Simulation summary

Formula & Symmetry & Theory & Principal EFG component V$_{zz}$ at the Nb site [×10²¹ V/m²] & Asymmetry parameter of the electric field gradient at Nb & Size of the Nb NMR quadrupolar coupling C$_{Q}$ [MHz] & Nb NQR frequency ν$_{NQR}$ (highest line) [MHz] \\
\hline
Hf$_{5}$NbRu$_{4}$ & P4/mmm & r²SCAN & 4.41 & 0.00 & 34.1 & 5.69 \\